Task: estimate the r2SCAN meta-GGA result for Ca4SbAsO (I4mm).
Answer: C11 117 GPa, C12 28.0 GPa, C13 27.5 GPa, C33 88.6 GPa, C44 36.3 GPa and C66 43.9 GPa

Q: What does r2SCAN meta-GGA give for ordered Sn0.125Ge0.875 (P-43m)?
A: The ε″ (interband, 3 eV) is 17 and the ε″ (interband, 5 eV) is 12.

Task: estimate the r2SCAN meta-GGA result for In3Zn8Ca3 (Immm).
Answer: ε″ (interband, 3 eV) 9.0 and ε″ (interband, 5 eV) 4.7

Q: What does r2SCAN meta-GGA give for Sn6CuCa2 (Amm2)?
A: The Fermi-level DOS projected onto Ca 3d orbitals (per eV per Ca atom) is 0.31, the Fermi-level DOS projected onto Cu 3d orbitals (per eV per Cu atom) is 0.066, the Fermi-level DOS projected onto Sn 5s orbitals (per eV per Sn atom) is 0.042 and the Fermi-level DOS projected onto Sn 5p orbitals (per eV per Sn atom) is 0.33.

Q: What does r2SCAN meta-GGA give for IrNiSrAs2 (I-4m2)?
A: The maximum ρλ over the transport axes is 16.1 ×10⁻¹⁶ Ω m² and the degree of transport spin polarisation is 11 %.

Q: What does HSE06 hybrid DFT give for Al2Cs2As2O7 (Imm2)?
A: The calculated Eg is 4.85 eV.

Q: What does r²SCAN+U give for beta-Cu5O8Se2Cl2?
A: The average QTAIM charge of Cu is 1.20 e, the average QTAIM charge of Se is 2.10 e, the average QTAIM charge of Cl is -0.63 e and the average QTAIM charge of O is -1.12 e.

Task: estimate the r²SCAN+rVV10 result for C13H10FNO (P21).
Answer: Vzz(O) -15.3 ×10²¹ V/m², electric field gradient asymmetry η at the oxygen nucleus 0.26, absolute value of the nuclear quadrupole coupling constant of oxygen 9.49 MHz, highest pure quadrupole resonance frequency of oxygen 2.81 MHz, Vzz(N) -7.11 ×10²¹ V/m² and electric field gradient asymmetry η at the nitrogen nucleus 0.26

Q: What does r²SCAN+U give for MnY3O7 (C2221)?
A: The nearest-neighbour Mn–O distance is 1.89 Å and the nearest-neighbour Y–O distance is 2.19 Å.

Task: estimate the r²SCAN+U result for MnNa2GeF6 (R3).
Answer: bulk modulus 51 GPa

Q: What does r2SCAN meta-GGA give for Pd14NbSc (P4/mmm)?
A: The absorption cross section per unit volume of a small sphere in water from 400 to 700 nm is 12 μm²/μm³ and the absorption cross section per unit volume of a small sphere in water from 700 to 1350 nm is 3.9 μm²/μm³.

Task: estimate the r2SCAN meta-GGA result for Co2SbTe3 (Pm).
Answer: average QTAIM charge of Co 0.09 e, average QTAIM charge of Sb 0.22 e and average QTAIM charge of Te -0.13 e

Task: estimate the r²SCAN+U result for Na5MnO4 (Pmn21).
Answer: Vzz(Mn) 1.35 ×10²¹ V/m², electric field gradient asymmetry η at the manganese nucleus 0.04, absolute value of the nuclear quadrupole coupling constant of manganese 10.8 MHz and highest pure quadrupole resonance frequency of manganese 3.24 MHz

Q: What does r2SCAN meta-GGA give for SrYAu2Ga4 (Amm2)?
A: The C44 is 39.5 GPa, the C55 is 45.5 GPa and the C66 is 63.3 GPa.

Task: estimate the r2SCAN meta-GGA result for Zn4CuLa (P-6m2).
Answer: ε″ (interband, 0.5 eV) 70, ε″ (interband, 0.75 eV) 45, ε″ (interband, 1 eV) 33, ε″ (interband, 1.25 eV) 24, ε″ (interband, 1.5 eV) 21 and ε″ (interband, 2 eV) 21

Q: What does r²SCAN+rVV10 shifted to the HSE06 gap give for RbGeVSe3 (P21/m)?
A: The refractive index nb at 589 nm is 2.81, the n (λ = 589 nm, E at 27° to a) is 3.00 and the refractive index (589 nm, 50° from c) is 2.95.